Computed values

At the r2SCAN level, the C interstitial solute at the 70° (10 -6 -4 1)/(8 -6 -2 -9) asymmetric GB in hcp-Ru (site ranked 3 of 94 from the most stable by a learned potential, 0.99 solute atoms per nm²) (remark: not checked against measurements) shows an energy change on moving the solute from its most stable site in bulk Ru to this site (negative if bound) of -1.56 eV.